Q: What does r2SCAN give for Zr4MoN4 (I4/m)?
A: The enthalpy of formation is -1.6 eV atom⁻¹.

Q: What does r2SCAN give for Ir₈Fe (I4/mmm, #139) (biaxial ε∥ = +1%, (001) plane)?
A: The perpendicular strain ε⊥ along the (001) normal is -0.847 %.

Task: estimate the MACE-MPA-0 (machine-learned potential) result for InAuPdZr (F4̄3m, #216).
Answer: compression modulus 121 GPa

Task: estimate the WC result for InCd₃ (Pm3̄m, #221) (biaxial ε∥ = +2.4%, (001) plane).
Answer: atomic volume 23 A^3/atom

Task: estimate the HSE12s result for C₆H₉N₃O₂ (P2₁, #4).
Answer: computed lowest direct band-gap energy E_dir 5.574 eV and hole eff. mass (directional harmonic avg.) 3.045 mₑ

Q: What does PET-OMat-S (machine-learned potential) give for Li4SnSiS6 (Cm)?
A: The enthalpy of formation is -1.0 eV atom⁻¹.

Q: What does HSE06 give for Bi₂NiRuTi₂ (I4̄2d, #122)?
A: The enthalpy of formation is -0.4 eV atom⁻¹.

Task: estimate the r2SCAN result for ordered Ta₀.₂Nb₀.₈ (I4/m, #87).
Answer: mean density of states in a window of roughly ±0.2 eV centred on EF 1.400 states/eV per atom